{"compound": "Al5Mo", "space_group": "R-3c, #167", "system": "migration of a lattice Al atom into a neighboring V_Al site, 2.83 Å jump with fractional vector -0.33, -0.67, 0, from the 12c Al site to an equivalent one", "method": "RPBE", "remark": "not checked against measurements", "energy barrier Eb [eV]": 0.39}
{"compound": "gaseous SnCl3(dmae)⁻", "system": "doublet, anion of: trichloro(2-dimethylaminoethoxo)tin", "method": "ωB97X-D3(BJ)", "vibrational zero-point energy [eV]": 4.038}
{"compound": "the reaction SiH4* + Cl* → SiH3* + HCl* on Cu(111)", "method": "r²SCAN+rVV10//rev-vdW-DF2", "remark": "not checked against measurements", "ΔEr (each adsorbed species calculated separately) [eV]": 0.99}
{"compound": "gaseous RhCp(thf)", "system": "name: (cyclopentadienyl)(tetrahydrofuran)rhodium", "method": "r²SCAN-D4//ωB97X-D3(BJ)", "remark": "not checked against measurements; a ground state's spin is unsure", "AEA to a weakly bound anionic complex of fragments [eV]": 0.17, "E(neutral) − E(anion) at the optimised anion geometry (weakly bound fragments) [eV]": 1.05}
{"compound": "gas-phase reaction TiCl4 + cyclo[CH2SiH2CH2SiH2] → Ti(CH2SiH2CH2SiH2Cl)Cl3", "system": "second reactant: a molecular model of a carbosilane ring of two Si; surface modeled: a low-k organosilicate", "method": "ωB97X-D3(BJ)", "net atomic charge of Ti in the product from Hirshfeld population analysis [e]": 0.44, "Si Hirshfeld charge (reaction site, product) [e]": 0.34}
{"compound": "Zr2Ni2Sn", "space_group": "P4/mbm", "system": "r2SCAN structure", "method": "PBEsol + Boltzmann transport with a constant relaxation time", "remark": "the same calculation in r2SCAN missed its lab check on Hall coefficients for a constant mean free path; the mean Hall coefficient's sign depends on the scattering that is assumed; so anisotropic that a polycrystal's value can lie far from the mean", "ordinary Hall coefficient R0 at 295 K in a weak field parallel to a (negative for electron-like carriers) [×10⁻¹⁰ m³/C]": 1.05, "ordinary part of the weak-field Hall coefficient at 295 K for H//c (RH < 0 if electron-like) [×10⁻¹⁰ m³/C]": -3.85, "direction-averaged ordinary low-field Hall coefficient RH at 295 K (negative for electrons) [×10⁻¹⁰ m³/C]": -0.586}
{"compound": "gas-phase reaction TiCl3(NH2) → TiCl3 + NH2", "method": "CCSD(T)//PBE0-D3(BJ)", "remark": "not checked against measurements", "enthalpy of bond dissociation at 298 K [kJ mol⁻¹]": 336.1}
{"compound": "a regular O atom near the interface of amorphous Al2O3 on amorphous InGaZnO4", "system": "1.5 Å into the amorphous InGaZnO4 from interface 1, total charge +1, reaction: O-H → H on another O, sought towards the channel's middle", "method": "HSE06 + transition-state theory with a kT/h prefactor", "remark": "one path at one site in one model; not checked against measurements", "log10 of the ZPE-corrected forward rate constant in s⁻¹ at 125 °C": 6.6, "log10 of the ZPE-corrected forward rate constant in s⁻¹ at 400 °C": 9.4}
{"compound": "clean W(110) surface", "system": "W(CO)6 adsorbed, 1.13 nm² cell", "method": "r²SCAN+rVV10", "remark": "the adsorbed molecule has a nearly broken bond", "adsorption energy for molecular (undissociated) adsorption, negative if favourable [eV]": -5.54}
{"compound": "monoclinic HfO2 (P21/c) with compensating vacancies on 1.56% of the O sites and 6.25 cat.% Y successively filling adjacent cation planes perpendicular to the b axis of the polar phase", "system": "stress-free, Hf30Y2O63 cell", "method": "GGA-PBEsol", "remark": "not checked against measurements", "relative energy (polar Pca2_1 phase = 0) [meV per formula unit]": -52.8}
{"compound": "c-In2O3", "system": "Cr_In center, in its lowest form at each charge", "method": "DD-r²SCAN", "remark": "not checked against measurements", "Ω_rel at q = 0 [Å^3]": -8.0}
{"compound": "gaseous [Hf(NEtMe)4]2", "method": "PBE0-D3(BJ)", "shortest centre–ligand Hf–N bond length [Å]": 2.038, "d_max(Hf-N), center to ligand [Å]": 2.444, "q(Hf) of the central atom, IAO [e]": 1.37, "atoms-in-molecules (AIM) charge of the central Hf atom [e]": 2.48, "spacing between the two central atoms [Å]": 3.690}
{"compound": "low-density amorphous structure of InGaZnO4 at 5.24 grams per cubic centimetre", "system": "O atom (bonded to 1 In and 2 Zn; 2.50 Å from the defect) at interstitial H (charge -1; as H on metal; nearest metals Zn at 1.7 Å, Zn at 1.8 Å, Zn at 2.9 Å, In at 3.0 Å and Ga at 3.6 Å)", "method": "HSE06 on r²SCAN geometries", "remark": "such values missed their lab check; a learned potential made the glass; usually not the lowest form at this charge; includes a lasting rearrangement of the glass", "¹⁷O quadrupole coupling C_Q (eQV_zz/h) [MHz]": 5.17}
{"compound": "a-In–Ga–Zn–O with cation ratio In:Ga:Zn = 1:4:1", "system": "In atom (neighbours O at 2.04, 2.08, 2.09, 2.13 and 2.16 Å; nearest metal Ga at 2.89 Å; 4.88 Å from the defect) at an O vacancy (charge +1; the missing O was bonded to 1 In, 1 Ga and 1 Zn; nearest metals Ga at 1.7 Å, In at 2.0 Å, Zn at 2.5 Å, Ga at 3.2 Å and Ga at 3.5 Å)", "method": "r2SCAN meta-GGA", "remark": "not checked against measurements; a learned potential made the glass; this method's Ga and In couplings were 30 to 70% too small in two measured radicals; the isotropic part lacks core polarization; this form is never the stable one in HSE06", "¹¹⁵In hyperfine tensor average (Axx + Ayy + Azz)/3 [MHz]": 50.8, "¹¹⁵In hyperfine coupling tensor principal component (smallest in magnitude) [MHz]": 48.6, "principal ¹¹⁵In hyperfine coupling constant of intermediate magnitude [MHz]": 49.2, "largest-magnitude eigenvalue of the In-115 hyperfine matrix [MHz]": 54.7}
{"compound": "Zn-doped Pbcn Hf0.5Zr0.5O2 (3.12 cat.% Zn) with compensating O vacancies on 1.56% of O sites", "system": "stress-free, one quasi-random Zr16Hf15ZnO63 cell", "method": "r²SCAN+rVV10", "effective coordination of Zn atoms": 4.9, "average bond length of Zn [Å]": 2.048, "effective coordination of Hf atoms": 5.7, "average bond length of Hf [Å]": 2.078, "effective coordination of Zr atoms": 5.7, "average bond length of Zr [Å]": 2.092}
{"compound": "gaseous HfCl(NMe2)3⁻", "system": "doublet, anion of: chlorotris(dimethylamido)hafnium", "method": "ωB97X-D3(BJ)", "remark": "the ion is at best metastable", "Hf–Cl separation [Å]": 2.531, "shortest Hf–N bond length (central atom to ligand) [Å]": 2.076, "largest Hf–N separation between centre and ligand [Å]": 2.112, "minimum Cl-Hf-N angle [deg]": 94, "largest Cl–Hf–N bond angle [deg]": 159, "N-Hf-N bond angle (min.) [deg]": 94}
{"compound": "NH3 on C6H6-precovered Mo(110) (1.1 C6H6/nm²)", "system": "1.75 nm² cell", "method": "optB88-vdW//rev-vdW-DF2", "remark": "the same calculation in rev-vdW-DF2 missed its lab check on clean surfaces; the clean surface's cell may differ in width", "E_ads − E_ads(clean surface), positive if weaker [eV]": 0.09}
{"compound": "gaseous Ca(tfac)2", "system": "tfac: trifluoroacetylacetonato", "method": "PBE0-D3(BJ)", "d_Ca-O (central atom-ligand bond) [Å]": 2.226, "q(Ca) of the central atom, IAO [e]": 1.81, "atoms-in-molecules (AIM) charge of the central Ca atom [e]": 1.68}
{"compound": "gas-phase reaction Si(CH3)3(NHSi(CH3)3) + SiH(OSiH3)3 → Si(CH3)3(Si(OSiH3)3) + Si(CH3)3(NH2)", "system": "second reactant: a molecular model of a hydride; surface modeled: silica", "method": "ωB97M-V//ωB97X-D3(BJ)", "remark": "not checked against measurements", "298 K reaction enthalpy [kJ mol⁻¹]": 89.0, "free enthalpy of reaction ΔrG at 100 °C and 1 bar [kJ mol⁻¹]": 82.4, "free enthalpy of reaction ΔrG at 200 °C and 1 bar [kJ mol⁻¹]": 80.7, "free enthalpy of reaction ΔrG at 300 °C and 1 bar [kJ mol⁻¹]": 78.9, "free enthalpy of reaction ΔrG at 400 °C and 1 bar [kJ mol⁻¹]": 77.2}
{"compound": "an isolated pair of neutral Rh and Pb atoms", "system": "lowest electronic state found, relative to the separate atoms", "method": "scalar-relativistic CCSD(T)", "remark": "not checked against measurements; lacks spin-orbit coupling, which matters here", "potential energy of interaction with the atoms 1.1 Å apart [eV]": 200.0, "potential energy of interaction with the atoms 1.2 Å apart [eV]": 130.5, "potential energy of interaction with the atoms 1.3 Å apart [eV]": 85.35, "potential energy of interaction with the atoms 1.4 Å apart [eV]": 55.00, "potential energy of interaction with the atoms 1.5 Å apart [eV]": 34.44, "potential energy of interaction with the atoms 1.6 Å apart [eV]": 20.75}
{"compound": "adlayer of Me-amd on Ni/Si-terminated NiSi(111)", "system": "1.54 nm² cell, Me-amd: N,N'-dimethylacetamidinate", "method": "rev-vdW-DF2", "remark": "not checked against measurements", "adlayer energy of formation normalized per adsorbate, 0.6 adsorbates per nm², reference gases CH4, NH3 and H2 [eV]": 2.34, "adlayer energy of formation normalized per adsorbate, 1.3 adsorbates per nm², reference gases CH4, NH3 and H2 [eV]": 2.42, "adlayer energy of formation normalized per adsorbate, 1.9 adsorbates per nm², reference gases CH4, NH3 and H2 [eV]": 2.44, "adlayer energy of formation normalized per adsorbate, 2.6 adsorbates per nm², reference gases CH4, NH3 and H2 [eV]": 2.50, "adlayer energy of formation normalized per adsorbate, 3.2 adsorbates per nm², reference gases CH4, NH3 and H2 [eV]": 2.87, "adlayer energy of formation normalized per adsorbate, 3.9 adsorbates per nm², reference gases CH4, NH3 and H2 [eV]": 3.19}
{"compound": "gas-phase ligand-exchange reaction RuF5 + SiH2Cl2 → RuHF4 + SiHCl2F", "method": "r²SCAN-D4//ωB97X-D3(BJ)", "remark": "not checked against measurements", "quartet-path enthalpy barrier at 298 K measured from the separated reactants [kJ mol⁻¹]": -57.9}
{"compound": "bilayer of H-MoSTe (Te-Mo-S from the bottom) on WSe2 in AbA AcA stacking", "system": "sites lettered from the bottom, anions in capitals, strained to a common lattice", "method": "rev-vdW-DF2", "remark": "not checked against measurements", "potential step (top vacuum minus bottom vacuum) [mV]": -1397.0}
{"compound": "IrAl", "space_group": "Pm-3m, #221", "system": "free-standing wire, 0.96 nm across and running along [111],, 28 atoms per repeat, as Al14Ir14", "method": "PBEsol on rescaled r²SCAN geometries", "remark": "not checked against measurements", "formation energy per atom relative to the parent bulk crystal at 0 K [eV per atom]": 0.927, "effective surface energy γ_eff at 0 K (excess energy per nominal area) [J/m²]": 2.66}
{"compound": "In2O3:Al (Ia-3, 6.25% of In sites, [Al] = 1.9×10²¹ cm⁻³)", "system": "periodic array of neutral dopants, site beside 6 O, at the undoped r2SCAN lattice, site symmetry -3, no spin-orbit coupling", "method": "HSE06 on r²SCAN geometries", "remark": "not checked against measurements; another form is close in energy, and other methods may prefer it", "v_doped/v_undoped (conduction band velocity, supercell folding corrected, at the filling level for one electron per dopant)": 0.97, "spectral weight retained by the unfolded CB at the energy that one electron per dopant would fill it to [%]": 97, "Al contribution to the conduction band at the energy reached by filling it with one electron per dopant [%]": 0.9, "replaced-atom character of the undoped conduction band at the energy corresponding to a filling of one electron per dopant [%]": 3.4}
{"compound": "Mo3Si", "space_group": "Pm-3n, #223", "system": "N_i center", "method": "GGA-PBEsol", "remark": "not checked against measurements", "formation energy relative to the most stable N site in the extreme Mo-rich limit, where a native defect has zero formation energy [eV]": 0.20, "formation energy relative to the most stable N site in the extreme Si-rich limit, where a native defect has zero formation energy [eV]": 0.06, "formation energy above that of the most favorable N site, for chemical potentials at the middle of their allowed range [eV]": 0.00}
{"compound": "H–Si(111) (one Si–H bond per surface Si)", "system": "band of the C-H stretch of CH2 bonded to C and N (the lower in wavenumber of 2 such; 3 modes per cell) at the reacting site after the step Si-H* + Hf(NEtMe)4 → Si-Hf(NEtMe)3* + HNEtMe, 1.2 nm² cell", "method": "r²SCAN+rVV10", "remark": "not checked against measurements; this method's intensities are noisy on Si and Ge, and weak ones by twofold or more; the product may have lower forms", "IR intensity per cell from the dynamic dipole normal to the surface [km/mol]": 130}
{"compound": "removal of one neutral iodine atom from gaseous TiOI2⁻ to leave TiOI⁻", "method": "ωB97M-V//ωB97X-D3(BJ)", "remark": "not checked against measurements; unsure, as CCSD(T) disagrees", "ΔE_diss(0 K) [eV]": 4.21}
{"compound": "rock salt MgO", "system": "C_O center, neutral, 2 unpaired electrons", "method": "HSE06 hybrid DFT", "C self-force constant along the softest principal axis [eV/Å²]": 13.4, "on-site force constant of C along the intermediate principal axis [eV/Å²]": 13.4, "on-site force constant of C along the stiffest direction [eV/Å²]": 15.9}
{"compound": "gas-phase reaction CrO2H2 → CrO2H + H", "method": "a collision-limit estimate on ωB97M(2)//PBE0-D3(BJ)", "remark": "not checked against measurements", "log10 of the upper limit to the high-pressure-limit rate constant (s⁻¹) at 200 °C": -11.0, "log10 of the upper limit to the high-pressure-limit rate constant (s⁻¹) at 300 °C": -6.1, "log10 of the upper limit to the high-pressure-limit rate constant (s⁻¹) at 400 °C": -2.6}
{"compound": "monoclinic HfO2", "system": "Mn_Hf center, in its lowest form at each charge", "method": "r2SCAN meta-GGA", "remark": "the supercell may bias an open shell's anisotropy; not checked against measurements", "∂E^f/∂ε_biax, (001) plane, tensile ε > 0, q = -1, EF = VBM [meV/%]": 22, "first derivative of the defect formation energy with respect to tensile strain, [100] uniaxial stress, q = -1, Fermi level pinned at the top of the valence band [meV/%]": -35}
{"compound": "ZnMe2 adsorbed on hydroxylated anatase TiO2(001), with 4.7 terminal OH per nm²", "system": "coverage 0.78 per nm², intact", "method": "RPBE-D3//r²SCAN+rVV10", "remark": "not checked against measurements; the real surface's reconstruction is left out", "energy of adsorption, negative when adsorption is favorable [eV]": -0.52}